Compound	Space group	System	Theory	Remark	Result
surface reaction Co(CH2CHCH2)(ads) + H(ads) → Co(ads) + CH3CHCH2(ads) on CoAl(110), Al/Co-terminated	-	-	RPBE//rev-vdW-DF2	the program warned about an electronic state; may include the slab's own magnetism	activation energy relative to the separately adsorbed reactants 1.66 eV
gaseous InCl2(NH3)⁺	-	singlet, cation of: amminedichloroindium	ωB97X-D3(BJ)	-	central atom–ligand distance d(In–Cl) 2.237 Å; distance between In and N 2.236 Å; θ_Cl-In-Cl 148 degrees; chlorine–indium–nitrogen angle 106 degrees
Si(110), with one H on each top Si atom, after replacing 4.8 H per nm² by F	-	removal of one surface atom as SiF(g), 1.25 nm² cell	RPBE//r²SCAN+rVV10	not checked against measurements; an upper bound	lowest removal energy found among the sites, with any ligands supplied by the surface 4.57 eV
amorphous Al2O3 with 7.2 OH per 100 Å² of surface	-	reaction [C5H7O2]* + Hf(NMe2)4 → NMe2* + [C5H7O2]Hf(NMe2)3* (Hf(NMe2)4 = tetrakis(dimethylamido)hafnium) at a full inhibitor layer of acetylacetone (enol) (bound by Hacac + OH* → C5H7O2* + H2O; 3.6 per nm²), 1.11 nm² cell, gas at 10 Pa	transition-state theory on optB88-vdW//r²SCAN+rVV10	not checked against measurements; a higher saddle may lie on the way; from a constrained structure, not a true saddle; one patch of a glass that a learned potential made; the slab has a lower form; with estimated vibrations	log10 of the rate constant from the adsorbed state in s⁻¹ at 250 °C -1.6
reaction NH2* → NH* + H* on Ru(0001) precovered with 5.9 NH per nm²	-	1.02 nm² cell	optB88-vdW//rev-vdW-DF2	not checked against measurements; the layer rearranges into a lower form than its reference	surface reaction energy ΔE, each adsorbate in its own cell -0.28 eV
amorphous ternary oxide containing gallium and zinc in a mole ratio of 1 to 2	-	Ga atom (with a share of the trapped electrons; neighbours O at 1.82, 1.89 and 1.89 Å; nearest metal Ga at 2.52 Å; 1.57 Å from the defect) at an O vacancy (charge 0; the missing O was bonded to 2 Ga and 1 Zn; nearest metals Ga at 1.5 Å, Ga at 1.6 Å, Zn at 2.0 Å, Zn at 2.7 Å and Zn at 3.6 Å)	HSE06 ΔSCF on r²SCAN geometries	not checked against measurements; a learned potential made the glass	XPS chemical shift ΔEb of the Ga 2p level relative to its mean in the defect-free film -0.33 eV
monoclinic ZrO2	-	substitutional rhodium impurity at the zirconium site, net spin 3 μB at charge +2 and 2 μB at charge +1	HSE06	the same atoms are lower as another defect; from an extrapolated curve; such values missed their lab check	Franck–Condon shift dFC in charge state +2, from the geometry of charge state +1 0.99 eV; Huang–Rhys factor S for relaxation in charge state +2 from the geometry of charge state +1 25
amorphous HfO2 with 6.7 OH per 100 Å² of surface	-	reaction [C2H3O2]* + HfCp2Me2 → Me* + [C2H3O2]Hf(C5H5)2Me* (HfCp2Me2 = bis(cyclopentadienyl)dimethylhafnium) at a full inhibitor layer of acetic acid (bound by AcOH + OH* → C2H3O2* + H2O; 6.7 per nm²), 1.19 nm² cell, gas at 10 Pa	transition-state theory on r²SCAN+rVV10	not checked against measurements; from a constrained structure, not a true saddle; one patch of a glass that a learned potential made; the product can fall back, so it assumes a further step that takes 1 s; with estimated vibrations	log10 of the net rate per site in s⁻¹ at 150 °C, ignoring competing reactions -27.6; log10 of the net rate per site in s⁻¹ at 250 °C, ignoring competing reactions -25.3; log10 of the net rate per site in s⁻¹ at 350 °C, ignoring competing reactions -23.8
TaN	P-6m2	interstitial H, most stable site, H next to 3 Ta and 6 N	r2SCAN	rough, from a coarse k-mesh	Ω_rel 2.3 Å³
α-cristobalite SiO2(101) with 4.9 single silanols per nm²	-	C atom (in C4H12N, which has no bond to the surface; bonded to 3 H and C; one of 2 alike) of reacted HNEt2 (turned into C4H12N (with H from the slab, with no bond to the surface)), coverage 0.61 per nm²	r²SCAN ΔSCF on r²SCAN+rVV10 geometries	not checked against measurements; other products may be lower	core-level C 1s binding-energy shift (relative to C bonded to 3 H and C in gaseous HNEt2) 0.37 eV; initial-state part of the C 1s shift (relative to C bonded to 3 H and C in gaseous HNEt2) 1.07 eV; final-state (screening) part of the C 1s shift (relative to C bonded to 3 H and C in gaseous HNEt2) -0.70 eV
amorphous InGaZnO4 generated with a cooling rate of 3 K/ps	-	In atom (bonded to 5 O; 3.77 Å from the defect) at an O vacancy (charge 0; the missing O was bonded to 1 Ga and 3 Zn; nearest metals Ga at 1.6 Å, Zn at 1.8 Å, Zn at 1.8 Å, Zn at 3.1 Å and Ga at 3.4 Å)	r2SCAN	not checked against measurements; a learned potential made the glass; with the core hole its sign may differ	initial-state In 1s binding energy relative to the average for indium in the defect-free film 0.48 eV; initial-state indium 1s core-electron binding energy minus that of the same atom without the defect -0.01 eV
ThCr2Si2-type YIr2Si2	-	r2SCAN structure	r2SCAN	-	vF (Fermi-surface average) 6.88 ×10⁵ m/s
IrH(CO)2* on Ir(111)	-	-	optB88-vdW//rev-vdW-DF2	the same calculation in rev-vdW-DF2 missed its lab check	ΔEf [Ir(s), CH4(g), H2O(g), H2(g) reference] 2.15 eV
gaseous bis(benzene)molybdenum (Mo(C6H6)2)	-	Mo atom (bonded to 12 C), isolated molecule	HSE06 ΔSCF on r²SCAN+rVV10 geometries	its lab check passed, but lacked some of these elements; less sure for a transition metal in a compound	core-level Mo 3d5/2 binding-energy shift (relative to Mo bonded to 6 C in gaseous hexacarbonylmolybdenum) -2.33 eV
wz-AlN:Be,Si with 12.5% Be and 12.5% Si as percentages of all cation sites	-	stress-free, one quasi-random Al36Be6Si6N48 cell	r²SCAN+rVV10	-	mass density 3.264 g/cm³; effective polar phonon frequency perpendicular to c 660 cm^-1; ω_eff,∥ of the polar phonons (∥ c) 607 cm^-1
the reaction CH3CHCHC* → CH2CHCHC* + H* on Al/Ir-terminated IrAl(110)	-	-	rev-vdW-DF2	-	TS C···H distance (bond cleavage) 1.48 Å; modulus of the imaginary harmonic frequency of the transition structure on a rigid slab 874 cm^-1; net Bader charge of the adsorbate at the transition state -0.67 e; ΔE_ZPE‡ for the forward reaction -0.19 eV
single Ru adatom on clean InAs(110)	-	-	r²SCAN+rVV10	this method missed its lab check on metal adatoms; the adatom is metastable, as it's lower once it enters or rearranges the surface; functionals disagree on its spin	adsorption energy relative to the free atom (negative = bound) -3.074 eV
interstitial Ni inside the layer in free-standing monolayer 1T-PtSe2	-	-	rev-vdW-DF2	the same atoms are lower as another defect; such values missed their lab check	(+1/0) charge transition level above the VBM 0.08 eV; (+1/0) charge transition level below the CBM 1.23 eV; position of the +1/0 defect transition level relative to E_vac -5.78 eV
gas-phase dissociation InCl2(OEt) → InCl(OEt) + Cl	-	-	PBE0-D3(BJ)//ωB97X-D3(BJ)	not checked against measurements	BDE at 0 K 3.63 eV
bilayer of WSSe (S-W-Se from the bottom) on MoSe2 midway between AbA BaB and AbA CbC stacking	-	sites lettered from the bottom, anions in capitals, strained to a common lattice	rev-vdW-DF2	not checked against measurements; sensitive to the choice of valence shells	relative energy with respect to AbA BaB stacking 22.32 meV per unit cell; vertical distance between the nearest atomic planes of adjacent layers 3.230 Å
polar orthorhombic (Pca21) ZrO2 with Er on 6.25% of the cation sites and compensating vacancies on 1.56% of the O sites	-	stress-free, one quasi-random Zr30Er2O63 cell	HSE06	not checked against measurements	one third of the trace of the optical dielectric tensor 4.61
Ca-doped tetragonal (P42/nmc) HfO2 with Ca on 3.12% of cation sites and compensating vacancies on 1.56% of O sites	-	clamped to the polar phase's (001) plane at -2% biaxial strain, in its own lowest orientation, one quasi-random Hf31CaO63 cell	r²SCAN+rVV10	-	mass density 10.608 g/cm³; effective frequency of the polar lattice vibrations 194 cm^-1
gaseous AgO	-	name: silver monoxide	binary-encounter-Bethe (BEB) theory on Hartree-Fock orbitals with an ωB97M-V threshold	not checked against measurements; Hartree-Fock's electronic state may differ from DFT's	total ionisation cross section σ_ion for 10 eV electrons 0.0631 Å²; total ionisation cross section σ_ion for 12 eV electrons 0.323 Å²; total ionisation cross section σ_ion for 15 eV electrons 0.848 Å²; total ionisation cross section σ_ion for 20 eV electrons 2.21 Å²; total ionisation cross section σ_ion for 30 eV electrons 4.13 Å²; total ionisation cross section σ_ion for 50 eV electrons 5.88 Å²
bare Mo(110)	-	N atom (bonded to 3 C, and to Mo of the surface) of intact adsorbed NMe3, coverage 0.89 per nm²	r²SCAN on r²SCAN+rVV10 geometries	-	ground-state Bader charge of N -1.13 e; Q_Bader of N (final state, incl. core-hole charge) -1.15 e; adsorbate Bader electron gain in the core-hole state (overstates charge transfer) 0.36
the aqueous reaction H3PO4 + Ti(OH)3(OTi(OH)3) → Ti(OH)3(OP(O)(OH)2) + Ti(OH)4	-	undissociated molecules at 1 mol/L in pure water, no explicit solvent	DLPNO-CCSD(T)/CBS//B3LYP-D4 plus ωB97M-V/SMD solvation	checked against only a few measurements	Gibbs free energy of reaction at 25 °C 10.0 kJ mol⁻¹
SiH3* → SiH2* + H* on Ni(111)	-	-	harmonic transition-state theory on optB88-vdW//rev-vdW-DF2	the same calculation in rev-vdW-DF2 missed its lab check on barriers	log10(k_rev/s⁻¹) at 300 °C, per site at unit coverages 10.6
4H-SiC	-	missing carbon atom paired with a hydrogen interstitial defect, in its lowest form at each charge	DD-r²SCAN	not checked against measurements	lowest eigenvalue of the elastic dipole tensor in charge state 0 (positive for lattice expansion) -12.6 eV; intermediate eigenvalue of the elastic dipole tensor in charge state 0 (positive for lattice expansion) 7.7 eV; highest principal component of the elastic dipole tensor, P_max (charge state 0, positive for expansion of the host) 11.4 eV
O-deficient, Gd-doped monoclinic ZrO2 (P21/c), 6.25% of cation sites holding Gd and 1.56% of O sites empty for charge neutrality	-	clamped to the polar phase's (001) plane at -3% biaxial strain, in its own lowest orientation, one quasi-random Zr30Gd2O63 cell	r²SCAN+rVV10	the monoclinic phase is strongly distorted	cell volume normalized per cation site 34.27 Å³; σ∥ (mean in-plane stress, tensile positive) -12.5 GPa
wz-AlN:Li,P with 4.17% Li and 4.17% P as percentages of all cation sites	-	stress-free, one quasi-random Al44Li2P2N48 cell	r²SCAN+rVV10	not checked against measurements	cell parameter a 3.098 Å; c-axis lattice constant 4.965 Å
HCOO adlayer on the Rh(111) surface	-	1.01 nm² cell	r²SCAN+rVV10//rev-vdW-DF2	at best metastable in rev-vdW-DF2; a forced packing, past saturation; the slab's lower magnetic state isn't used	adsorbate formation energy, averaged over all adsorbates at 10.9/nm², with respect to H2O(g), CH4(g) and H2(g) 2.32 eV; adsorbate formation energy, averaged over all adsorbates at 11.9/nm², with respect to H2O(g), CH4(g) and H2(g) 2.74 eV
wurtzite GaN	-	substitutional antimony impurity at the gallium site, in its lowest form at each charge	r2SCAN	not checked against measurements	V_rel (q = +2, EF = VBM) 8.2 Å³; relaxation volume at charge +2, Fermi level at the bottom of the conduction band 19.6 Å³; change in formation energy per unit tensile biaxial strain in the (001) plane for charge state +2 with the Fermi level at the valence band maximum -220 meV/%; formation energy strain slope, uniaxial tension ∥ [100], q = +2, EF − E_VBM = 0 -74 meV/%
Sc/Ta co-substituted anatase TiO2 with 2 Sc and 2 Ta on the Ti sublattice per 8 f.u.	-	lowest arrangement found, stress-free, space group P-1, the ideal anatase cell's axes a ≤ b	r²SCAN+rVV10	not checked against measurements	lattice parameter along the a axis 3.851 Å; lattice parameter b 3.852 Å; c lattice parameter 9.864 Å; volume per formula unit 36.58 Å³; max(abs(α − 90°), abs(β − 90°), abs(γ − 90°)) 0.3 degrees